Relaxed structures from a DFT study of the reaction O-Sn(OMe)3* + H2O → O-Sn(OH)(OMe)2* + MeOH (co-reactant's ligand exchange; following O-H* + Sn(OMe)4 → O-Sn(OMe)3* + MeOH; the grafted Sn is bonded to one O and one OH of the surface) on hydroxylated rutile SnO2(110), with 4.7 terminal OH and 4.7 bridging OH per nm²

They can include metastable forms, forms that only their symmetry keeps from distorting, and reference structures, such as a clean host or a free molecule. Many lattices were held, and may come from another functional. Learned potentials proposed many of the starting structures, and made any amorphous part.

A slab (3 C, 34 H, 112 O and 49 Sn atoms), relaxed in r2SCAN+rVV10 with the first 90 atoms held:
198
Lattice="11.7086 0 0 4.0184 10.9974 0 0 0 32.5" pbc="T T F"
H 0.828 0.143 6.004
H 3.453 1.976 6.006
H 6.062 3.806 6
H 8.692 5.643 6.003
H 11.317 7.475 6.007
H 13.927 9.304 6.001
O 2.922 1.295 6.444
O 5.537 3.125 6.444
O 8.164 4.962 6.444
O 10.786 6.794 6.445
O 13.402 8.622 6.445
O 4.319 10.459 6.444
H 6.565 1.755 6.693
H 9.187 3.588 6.692
H 11.807 5.422 6.694
H 2.718 7.256 6.695
H 5.341 9.089 6.694
H 7.963 10.921 6.693
O 7.095 1.01 7.107
O 9.716 2.843 7.107
O 12.337 4.676 7.109
O 3.249 6.51 7.108
O 5.871 8.343 7.108
O 8.492 10.176 7.108
O 9.669 0.12 8.24
O 12.29 1.953 8.241
O 3.202 3.786 8.242
O 5.824 5.619 8.24
O 8.445 7.452 8.241
O 11.066 9.284 8.242
Sn 2.659 1.777 8.392
Sn 5.279 3.61 8.392
Sn 7.901 5.443 8.391
Sn 10.522 7.275 8.392
Sn 13.143 9.109 8.392
Sn 4.056 10.942 8.392
Sn 8.5 1.793 8.464
Sn 11.122 3.626 8.466
Sn 2.034 5.459 8.466
Sn 4.655 7.292 8.465
Sn 7.277 9.125 8.466
Sn 9.898 10.958 8.466
O 4.719 1.633 8.638
O 7.339 3.466 8.635
O 9.961 5.299 8.638
O 12.582 7.132 8.639
O 3.494 8.965 8.635
O 6.116 10.798 8.637
O 7.262 0.776 9.745
O 9.883 2.609 9.745
O 12.504 4.442 9.746
O 3.417 6.274 9.745
O 6.038 8.107 9.745
O 8.659 9.94 9.746
O 11.658 0.071 10.449
O 2.571 1.904 10.45
O 5.192 3.738 10.449
O 7.813 5.571 10.449
O 10.434 7.403 10.45
O 13.055 9.236 10.45
Sn 1.314 0.911 11.747
O 5.114 1.058 11.712
Sn 3.936 2.744 11.747
O 7.735 2.891 11.712
Sn 6.556 4.577 11.747
O 10.356 4.724 11.713
Sn 9.178 6.41 11.747
O 12.977 6.557 11.713
Sn 11.799 8.243 11.747
O 3.89 8.39 11.713
Sn 14.42 10.076 11.748
O 6.511 10.223 11.714
Sn 7.173 0.905 11.802
Sn 9.794 2.737 11.802
Sn 12.415 4.57 11.802
Sn 3.328 6.403 11.802
Sn 5.949 8.236 11.802
Sn 8.57 10.069 11.803
O 9.226 0.759 11.857
O 11.847 2.592 11.857
O 2.76 4.425 11.858
O 5.381 6.258 11.858
O 8.002 8.091 11.858
O 10.623 9.924 11.857
O 2.657 1.782 13.054
O 5.278 3.615 13.054
O 7.899 5.448 13.054
O 10.52 7.281 13.055
O 13.141 9.114 13.055
O 4.054 10.947 13.054
O 3.276 6.482 13.848
O 7.119 0.98 13.85
O 9.742 2.813 13.851
O 12.359 4.644 13.85
O 5.897 8.312 13.853
O 8.513 10.144 13.853
O 12.259 2.006 15.05
O 3.17 3.833 15.045
O 5.792 5.67 15.045
O 11.033 9.332 15.045
Sn 11.691 0.027 15.106
O 9.638 0.169 15.053
Sn 2.604 1.855 15.107
Sn 5.225 3.691 15.108
Sn 7.845 5.524 15.109
Sn 13.704 5.514 15.148
Sn 10.467 7.356 15.108
O 8.414 7.503 15.054
Sn 13.087 9.187 15.108
Sn 5.839 0.016 15.16
O 4.662 1.702 15.202
Sn 8.462 1.852 15.16
O 7.284 3.536 15.195
Sn 11.083 3.688 15.164
O 9.906 5.371 15.198
O 12.526 7.199 15.2
Sn 4.62 7.353 15.162
O 3.438 9.036 15.201
Sn 7.233 9.182 15.168
O 6.058 10.868 15.198
O 3.356 6.349 16.448
O 7.208 0.85 16.459
O 9.829 2.695 16.46
O 12.449 4.538 16.47
O 5.975 8.195 16.477
O 8.599 10.017 16.464
O 11.611 0.15 17.168
O 2.51 1.977 17.171
O 5.136 3.821 17.166
O 7.764 5.647 17.167
O 10.395 7.474 17.176
O 12.995 9.301 17.167
O 5.061 1.122 18.276
O 7.675 2.957 18.272
O 10.315 4.796 18.284
O 3.806 8.439 18.287
O 6.449 10.285 18.296
Sn 3.902 2.792 18.446
O 12.957 6.64 18.374
Sn 14.378 10.137 18.437
Sn 1.274 0.965 18.468
Sn 7.124 0.975 18.521
Sn 9.736 2.826 18.521
Sn 6.523 4.63 18.465
Sn 12.368 4.646 18.536
Sn 3.293 6.463 18.494
Sn 9.142 6.468 18.452
Sn 11.76 8.303 18.474
Sn 8.508 10.146 18.525
O 9.205 0.829 18.647
O 5.358 6.301 18.629
Sn 5.88 8.313 18.556
O 11.816 2.639 18.695
O 2.731 4.467 18.662
O 7.965 8.137 18.708
O 10.571 9.968 18.665
O 2.685 1.75 19.82
O 5.294 3.576 19.806
O 7.953 5.401 19.796
O 10.55 7.243 19.829
O 13.084 9.226 19.762
O 4.078 10.893 19.819
H 3.222 1.002 20.23
H 5.824 2.847 20.242
H 8.479 4.652 20.218
H 11.086 6.492 20.234
H 4.593 10.116 20.219
O 6.883 1.447 20.482
O 9.453 3.278 20.486
O 12.117 5.129 20.491
O 3.311 6.685 20.546
O 5.497 8.716 20.491
O 8.261 10.645 20.482
H 13.418 9.068 20.71
H 6.336 0.774 20.913
H 8.86 2.617 20.877
H 11.612 4.441 20.949
H 7.733 9.972 20.936
H 2.668 6.131 21.02
O 5.933 5.917 21.923
Sn 4.76 7.499 21.912
H 10.302 0.185 22.024
O 14.208 9.14 22.009
H 7.868 6.686 22.172
C 7.148 6.006 22.65
H 14.214 8.349 22.634
H 6.176 10.413 22.584
H 7.6 5.008 22.674
C 14.194 10.372 22.744
H 7.345 9.116 22.94
O 3.196 6.983 23.127
C 6.414 9.595 23.28
H 13.243 10.496 23.271
O 5.35 8.681 23.415
H 15.025 10.383 23.454
H 6.994 6.336 23.686
H 3.495 7.06 24.041
H 6.614 10.038 24.262

A slab (3 C, 34 H, 112 O and 49 Sn atoms), relaxed in r2SCAN+rVV10 with the first 90 atoms held:
198
Lattice="11.7086 0 0 4.0184 10.9974 0 0 0 32.5" pbc="T T F"
H 0.828 0.143 6.004
H 3.453 1.976 6.006
H 6.062 3.806 6
H 8.692 5.643 6.003
H 11.317 7.475 6.007
H 13.927 9.304 6.001
O 2.922 1.295 6.444
O 5.537 3.125 6.444
O 8.164 4.962 6.444
O 10.786 6.794 6.445
O 13.402 8.622 6.445
O 4.319 10.459 6.444
H 6.565 1.755 6.693
H 9.187 3.588 6.692
H 11.807 5.422 6.694
H 2.718 7.256 6.695
H 5.341 9.089 6.694
H 7.963 10.921 6.693
O 7.095 1.01 7.107
O 9.716 2.843 7.107
O 12.337 4.676 7.109
O 3.249 6.51 7.108
O 5.871 8.343 7.108
O 8.492 10.176 7.108
O 9.669 0.12 8.24
O 12.29 1.953 8.241
O 3.202 3.786 8.242
O 5.824 5.619 8.24
O 8.445 7.452 8.241
O 11.066 9.284 8.242
Sn 2.659 1.777 8.392
Sn 5.279 3.61 8.392
Sn 7.901 5.443 8.391
Sn 10.522 7.275 8.392
Sn 13.143 9.109 8.392
Sn 4.056 10.942 8.392
Sn 8.5 1.793 8.464
Sn 11.122 3.626 8.466
Sn 2.034 5.459 8.466
Sn 4.655 7.292 8.465
Sn 7.277 9.125 8.466
Sn 9.898 10.958 8.466
O 4.719 1.633 8.638
O 7.339 3.466 8.635
O 9.961 5.299 8.638
O 12.582 7.132 8.639
O 3.494 8.965 8.635
O 6.116 10.798 8.637
O 7.262 0.776 9.745
O 9.883 2.609 9.745
O 12.504 4.442 9.746
O 3.417 6.274 9.745
O 6.038 8.107 9.745
O 8.659 9.94 9.746
O 11.658 0.071 10.449
O 2.571 1.904 10.45
O 5.192 3.738 10.449
O 7.813 5.571 10.449
O 10.434 7.403 10.45
O 13.055 9.236 10.45
Sn 1.314 0.911 11.747
O 5.114 1.058 11.712
Sn 3.936 2.744 11.747
O 7.735 2.891 11.712
Sn 6.556 4.577 11.747
O 10.356 4.724 11.713
Sn 9.178 6.41 11.747
O 12.977 6.557 11.713
Sn 11.799 8.243 11.747
O 3.89 8.39 11.713
Sn 14.42 10.076 11.748
O 6.511 10.223 11.714
Sn 7.173 0.905 11.802
Sn 9.794 2.737 11.802
Sn 12.415 4.57 11.802
Sn 3.328 6.403 11.802
Sn 5.949 8.236 11.802
Sn 8.57 10.069 11.803
O 9.226 0.759 11.857
O 11.847 2.592 11.857
O 2.76 4.425 11.858
O 5.381 6.258 11.858
O 8.002 8.091 11.858
O 10.623 9.924 11.857
O 2.657 1.782 13.054
O 5.278 3.615 13.054
O 7.899 5.448 13.054
O 10.52 7.281 13.055
O 13.141 9.114 13.055
O 4.054 10.947 13.054
O 7.115 0.988 13.85
O 12.361 4.639 13.85
O 3.281 6.474 13.846
O 5.904 8.307 13.85
O 9.738 2.821 13.85
O 8.511 10.147 13.851
O 9.637 0.173 15.036
O 3.167 3.83 15.04
O 11.032 9.334 15.029
Sn 11.686 0.022 15.113
Sn 2.602 1.851 15.107
O 12.257 2.001 15.053
Sn 5.222 3.687 15.098
Sn 7.854 5.525 15.103
Sn 13.703 5.511 15.148
O 5.799 5.667 15.056
Sn 10.475 7.36 15.121
O 8.421 7.503 15.06
Sn 13.088 9.187 15.107
Sn 5.841 0.014 15.159
O 4.661 1.7 15.197
Sn 8.462 1.851 15.159
O 7.284 3.539 15.206
Sn 11.084 3.685 15.162
O 9.911 5.373 15.202
O 12.531 7.195 15.187
Sn 4.623 7.352 15.154
O 3.442 9.031 15.186
Sn 7.237 9.182 15.164
O 6.055 10.865 15.201
O 3.366 6.339 16.44
O 7.207 0.852 16.458
O 9.828 2.698 16.46
O 12.445 4.533 16.471
O 5.984 8.187 16.468
O 8.6 10.018 16.465
O 12.993 9.307 17.144
O 11.586 0.132 17.179
O 2.506 1.975 17.17
O 5.119 3.809 17.154
O 7.79 5.652 17.171
O 10.423 7.494 17.197
O 5.06 1.132 18.278
O 7.673 2.958 18.257
O 10.299 4.802 18.303
O 3.823 8.429 18.277
O 6.45 10.285 18.287
Sn 6.522 4.619 18.398
O 12.96 6.623 18.354
Sn 1.26 0.962 18.453
Sn 7.126 0.968 18.52
Sn 3.893 2.79 18.456
Sn 9.735 2.825 18.518
Sn 12.365 4.65 18.537
Sn 3.292 6.46 18.48
Sn 9.158 6.489 18.456
Sn 5.878 8.315 18.539
Sn 11.805 8.326 18.528
Sn 14.349 10.112 18.475
Sn 8.508 10.152 18.525
O 5.377 6.291 18.628
O 9.198 0.841 18.666
O 11.807 2.643 18.694
O 2.734 4.461 18.662
O 7.962 8.137 18.719
O 10.565 9.977 18.678
O 2.673 1.747 19.818
O 5.322 3.589 19.809
O 7.901 5.409 19.839
O 10.545 7.242 19.847
O 13.139 9.17 19.789
O 4.092 10.9 19.82
H 3.209 0.996 20.227
H 5.858 2.826 20.197
H 8.453 4.635 20.215
H 4.631 10.131 20.198
H 11.077 6.496 20.259
O 6.858 1.476 20.476
O 9.405 3.317 20.474
O 12.131 5.116 20.499
O 3.351 6.637 20.523
O 5.522 8.718 20.486
O 8.251 10.66 20.482
H 6.302 0.805 20.903
H 8.846 2.634 20.877
H 7.727 9.986 20.941
H 11.63 4.423 20.954
H 2.754 6.056 21.023
H 13.861 8.926 21.041
H 6.79 6.014 21.124
O 6.201 6.235 21.883
Sn 4.542 7.734 21.924
O 14.435 8.919 21.909
H 5.794 5.422 22.216
H 14.855 10.952 22.174
C 14.254 10.157 22.622
H 13.196 10.423 22.571
H 6.112 10.539 22.558
H 7.227 9.19 22.898
O 3.798 6.293 23.086
C 6.326 9.714 23.254
O 5.231 8.843 23.419
H 14.561 9.999 23.654
H 6.565 10.15 24.23
H 14.136 7.319 24.285
C 3.27 6.618 24.361
H 2.896 5.693 24.813
H 4.027 7.056 25.021

A slab (3 C, 34 H, 112 O and 49 Sn atoms), relaxed in r2SCAN+rVV10 with the first 90 atoms held:
198
Lattice="11.7086 0 0 4.0184 10.9974 0 0 0 32.5" pbc="T T F"
H 0.828 0.143 6.004
H 3.453 1.976 6.006
H 6.062 3.806 6
H 8.692 5.643 6.003
H 11.317 7.475 6.007
H 13.927 9.304 6.001
O 2.922 1.295 6.444
O 5.537 3.125 6.444
O 8.164 4.962 6.444
O 10.786 6.794 6.445
O 13.402 8.622 6.445
O 4.319 10.459 6.444
H 6.565 1.755 6.693
H 9.187 3.588 6.692
H 11.807 5.422 6.694
H 2.718 7.256 6.695
H 5.341 9.089 6.694
H 7.963 10.921 6.693
O 7.095 1.01 7.107
O 9.716 2.843 7.107
O 12.337 4.676 7.109
O 3.249 6.51 7.108
O 5.871 8.343 7.108
O 8.492 10.176 7.108
O 9.669 0.12 8.24
O 12.29 1.953 8.241
O 3.202 3.786 8.242
O 5.824 5.619 8.24
O 8.445 7.452 8.241
O 11.066 9.284 8.242
Sn 2.659 1.777 8.392
Sn 5.279 3.61 8.392
Sn 7.901 5.443 8.391
Sn 10.522 7.275 8.392
Sn 13.143 9.109 8.392
Sn 4.056 10.942 8.392
Sn 8.5 1.793 8.464
Sn 11.122 3.626 8.466
Sn 2.034 5.459 8.466
Sn 4.655 7.292 8.465
Sn 7.277 9.125 8.466
Sn 9.898 10.958 8.466
O 4.719 1.633 8.638
O 7.339 3.466 8.635
O 9.961 5.299 8.638
O 12.582 7.132 8.639
O 3.494 8.965 8.635
O 6.116 10.798 8.637
O 7.262 0.776 9.745
O 9.883 2.609 9.745
O 12.504 4.442 9.746
O 3.417 6.274 9.745
O 6.038 8.107 9.745
O 8.659 9.94 9.746
O 11.658 0.071 10.449
O 2.571 1.904 10.45
O 5.192 3.738 10.449
O 7.813 5.571 10.449
O 10.434 7.403 10.45
O 13.055 9.236 10.45
Sn 1.314 0.911 11.747
O 5.114 1.058 11.712
Sn 3.936 2.744 11.747
O 7.735 2.891 11.712
Sn 6.556 4.577 11.747
O 10.356 4.724 11.713
Sn 9.178 6.41 11.747
O 12.977 6.557 11.713
Sn 11.799 8.243 11.747
O 3.89 8.39 11.713
Sn 14.42 10.076 11.748
O 6.511 10.223 11.714
Sn 7.173 0.905 11.802
Sn 9.794 2.737 11.802
Sn 12.415 4.57 11.802
Sn 3.328 6.403 11.802
Sn 5.949 8.236 11.802
Sn 8.57 10.069 11.803
O 9.226 0.759 11.857
O 11.847 2.592 11.857
O 2.76 4.425 11.858
O 5.381 6.258 11.858
O 8.002 8.091 11.858
O 10.623 9.924 11.857
O 2.657 1.782 13.054
O 5.278 3.615 13.054
O 7.899 5.448 13.054
O 10.52 7.281 13.055
O 13.141 9.114 13.055
O 4.054 10.947 13.054
O 12.362 4.638 13.85
O 3.282 6.472 13.847
O 7.115 0.986 13.85
O 9.739 2.82 13.851
O 5.905 8.306 13.851
O 8.511 10.146 13.852
O 9.638 0.171 15.038
O 3.169 3.828 15.042
O 11.033 9.333 15.03
Sn 11.687 0.02 15.113
Sn 2.603 1.85 15.108
O 12.258 2 15.056
Sn 5.223 3.685 15.099
Sn 7.855 5.524 15.103
Sn 13.704 5.51 15.148
O 5.801 5.666 15.059
Sn 10.477 7.358 15.122
O 8.422 7.502 15.063
Sn 13.089 9.186 15.107
Sn 5.842 0.012 15.159
O 4.662 1.698 15.199
Sn 8.463 1.85 15.159
O 7.285 3.538 15.207
Sn 11.085 3.684 15.162
O 9.912 5.372 15.203
O 12.532 7.194 15.187
Sn 4.624 7.351 15.155
O 3.444 9.029 15.188
Sn 7.238 9.181 15.167
O 6.056 10.863 15.203
O 3.367 6.339 16.441
O 7.208 0.85 16.459
O 9.829 2.697 16.46
O 12.447 4.531 16.472
O 5.984 8.185 16.47
O 8.601 10.018 16.468
O 12.995 9.304 17.144
O 11.588 0.13 17.18
O 2.508 1.973 17.172
O 5.12 3.807 17.156
O 7.792 5.65 17.172
O 10.425 7.492 17.199
O 5.062 1.131 18.285
O 7.674 2.956 18.256
O 10.302 4.8 18.305
O 3.826 8.427 18.282
O 6.45 10.282 18.291
Sn 6.525 4.616 18.397
O 12.961 6.621 18.355
Sn 1.261 0.959 18.454
Sn 7.129 0.966 18.52
Sn 3.894 2.788 18.458
Sn 9.736 2.823 18.517
Sn 12.367 4.648 18.539
Sn 3.293 6.459 18.48
Sn 9.161 6.487 18.458
Sn 5.88 8.312 18.543
Sn 11.807 8.324 18.53
Sn 14.351 10.109 18.476
Sn 8.509 10.15 18.529
O 5.378 6.289 18.632
O 9.201 0.838 18.666
O 11.809 2.641 18.697
O 2.735 4.459 18.665
O 7.964 8.135 18.72
O 10.566 9.976 18.682
O 2.674 1.745 19.82
O 5.323 3.59 19.813
O 7.905 5.406 19.839
O 10.547 7.239 19.849
O 13.14 9.167 19.789
O 4.09 10.902 19.822
H 3.21 0.994 20.228
H 5.86 2.828 20.199
H 8.458 4.631 20.214
H 4.624 10.138 20.208
H 11.079 6.493 20.26
O 6.87 1.483 20.477
O 9.402 3.313 20.474
O 12.13 5.114 20.5
O 3.348 6.635 20.522
O 5.532 8.709 20.493
O 8.243 10.651 20.485
H 6.335 0.806 20.918
H 8.83 2.635 20.87
H 7.707 9.979 20.933
H 11.631 4.421 20.955
H 2.756 6.051 21.023
H 13.867 8.915 21.048
H 6.802 6.004 21.111
O 6.201 6.205 21.867
Sn 4.553 7.715 21.924
O 14.458 8.921 21.901
H 10.327 0.003 21.966
H 5.792 5.382 22.171
C 14.239 10.141 22.633
H 6.044 10.528 22.567
H 7.228 9.242 22.917
O 3.797 6.274 23.076
H 13.234 10.12 23.061
C 6.301 9.719 23.268
O 5.255 8.789 23.438
H 14.985 10.186 23.425
H 6.513 10.174 24.242
H 14.162 7.326 24.283
C 3.275 6.6 24.353
H 2.876 5.683 24.797
H 4.042 7.013 25.017

A slab (3 C, 34 H, 112 O and 49 Sn atoms), relaxed in r2SCAN+rVV10 with the first 90 atoms held:
198
Lattice="11.7086 0 0 4.0184 10.9974 0 0 0 32.5" pbc="T T F"
H 0.828 0.143 6.004
H 3.453 1.976 6.006
H 6.062 3.806 6
H 8.692 5.643 6.003
H 11.317 7.475 6.007
H 13.927 9.304 6.001
O 2.922 1.295 6.444
O 5.537 3.125 6.444
O 8.164 4.962 6.444
O 10.786 6.794 6.445
O 13.402 8.622 6.445
O 4.319 10.459 6.444
H 6.565 1.755 6.693
H 9.187 3.588 6.692
H 11.807 5.422 6.694
H 2.718 7.256 6.695
H 5.341 9.089 6.694
H 7.963 10.921 6.693
O 7.095 1.01 7.107
O 9.716 2.843 7.107
O 12.337 4.676 7.109
O 3.249 6.51 7.108
O 5.871 8.343 7.108
O 8.492 10.176 7.108
O 9.669 0.12 8.24
O 12.29 1.953 8.241
O 3.202 3.786 8.242
O 5.824 5.619 8.24
O 8.445 7.452 8.241
O 11.066 9.284 8.242
Sn 2.659 1.777 8.392
Sn 5.279 3.61 8.392
Sn 7.901 5.443 8.391
Sn 10.522 7.275 8.392
Sn 13.143 9.109 8.392
Sn 4.056 10.942 8.392
Sn 8.5 1.793 8.464
Sn 11.122 3.626 8.466
Sn 2.034 5.459 8.466
Sn 4.655 7.292 8.465
Sn 7.277 9.125 8.466
Sn 9.898 10.958 8.466
O 4.719 1.633 8.638
O 7.339 3.466 8.635
O 9.961 5.299 8.638
O 12.582 7.132 8.639
O 3.494 8.965 8.635
O 6.116 10.798 8.637
O 7.262 0.776 9.745
O 9.883 2.609 9.745
O 12.504 4.442 9.746
O 3.417 6.274 9.745
O 6.038 8.107 9.745
O 8.659 9.94 9.746
O 11.658 0.071 10.449
O 2.571 1.904 10.45
O 5.192 3.738 10.449
O 7.813 5.571 10.449
O 10.434 7.403 10.45
O 13.055 9.236 10.45
Sn 1.314 0.911 11.747
O 5.114 1.058 11.712
Sn 3.936 2.744 11.747
O 7.735 2.891 11.712
Sn 6.556 4.577 11.747
O 10.356 4.724 11.713
Sn 9.178 6.41 11.747
O 12.977 6.557 11.713
Sn 11.799 8.243 11.747
O 3.89 8.39 11.713
Sn 14.42 10.076 11.748
O 6.511 10.223 11.714
Sn 7.173 0.905 11.802
Sn 9.794 2.737 11.802
Sn 12.415 4.57 11.802
Sn 3.328 6.403 11.802
Sn 5.949 8.236 11.802
Sn 8.57 10.069 11.803
O 9.226 0.759 11.857
O 11.847 2.592 11.857
O 2.76 4.425 11.858
O 5.381 6.258 11.858
O 8.002 8.091 11.858
O 10.623 9.924 11.857
O 2.657 1.782 13.054
O 5.278 3.615 13.054
O 7.899 5.448 13.054
O 10.52 7.281 13.055
O 13.141 9.114 13.055
O 4.054 10.947 13.054
O 7.115 0.986 13.85
O 3.282 6.472 13.847
O 9.739 2.82 13.851
O 12.362 4.638 13.85
O 5.905 8.306 13.851
O 8.512 10.146 13.852
O 9.639 0.171 15.037
O 3.169 3.828 15.042
O 11.033 9.332 15.03
Sn 11.687 0.02 15.113
Sn 2.603 1.85 15.108
O 12.258 1.999 15.056
Sn 5.224 3.685 15.099
Sn 7.855 5.523 15.103
Sn 13.704 5.51 15.149
O 5.801 5.665 15.059
Sn 10.477 7.358 15.122
O 8.423 7.502 15.064
Sn 13.089 9.186 15.108
Sn 5.842 0.012 15.159
O 4.662 1.698 15.199
Sn 8.464 1.85 15.159
O 7.285 3.537 15.207
Sn 11.086 3.683 15.162
O 9.913 5.372 15.203
O 12.533 7.193 15.187
Sn 4.624 7.35 15.155
O 3.444 9.029 15.188
Sn 7.238 9.181 15.167
O 6.057 10.863 15.202
O 3.367 6.339 16.443
O 7.208 0.849 16.459
O 9.83 2.696 16.459
O 12.447 4.531 16.473
O 5.985 8.185 16.469
O 8.602 10.018 16.467
O 12.996 9.303 17.145
O 11.589 0.129 17.18
O 2.508 1.973 17.171
O 5.12 3.807 17.156
O 7.792 5.65 17.171
O 10.428 7.491 17.199
O 5.063 1.13 18.285
O 7.675 2.955 18.255
O 10.302 4.798 18.302
O 3.827 8.426 18.284
O 6.451 10.282 18.287
Sn 6.525 4.616 18.398
O 12.963 6.62 18.36
Sn 1.262 0.959 18.453
Sn 7.13 0.965 18.519
Sn 3.895 2.788 18.458
Sn 9.736 2.822 18.517
Sn 12.367 4.647 18.539
Sn 3.295 6.459 18.484
Sn 9.162 6.486 18.456
Sn 5.882 8.312 18.54
Sn 11.808 8.323 18.532
Sn 8.51 10.149 18.529
Sn 14.351 10.108 18.476
O 5.38 6.289 18.633
O 9.202 0.838 18.666
O 11.808 2.64 18.698
O 2.736 4.459 18.667
O 7.966 8.134 18.717
O 10.567 9.976 18.683
O 2.675 1.744 19.819
O 5.324 3.589 19.812
O 7.907 5.406 19.837
O 10.545 7.239 19.849
O 13.142 9.167 19.791
O 4.093 10.901 19.822
H 3.211 0.991 20.226
H 5.86 2.827 20.198
H 8.46 4.63 20.212
H 4.628 10.137 20.205
H 11.076 6.492 20.261
O 6.873 1.482 20.476
O 9.398 3.315 20.474
O 12.123 5.111 20.499
O 3.359 6.636 20.529
O 5.54 8.715 20.489
O 8.241 10.65 20.484
H 6.34 0.803 20.919
H 8.823 2.638 20.867
H 7.7 9.979 20.928
H 11.622 4.417 20.953
H 2.757 6.063 21.032
H 6.815 6.014 21.107
H 13.876 8.92 21.05
O 6.216 6.215 21.865
Sn 4.567 7.725 21.924
O 14.469 8.926 21.902
H 10.424 0.012 21.999
H 5.799 5.394 22.163
H 6.031 10.553 22.55
C 14.249 10.144 22.638
H 7.238 9.292 22.917
H 13.214 10.16 22.987
O 3.816 6.288 23.083
C 6.3 9.755 23.259
O 5.271 8.808 23.433
H 14.935 10.143 23.483
H 6.5 10.222 24.23
C 3.408 6.598 24.405
H 14.338 7.372 24.422
H 2.989 5.688 24.847
H 4.244 6.942 25.024
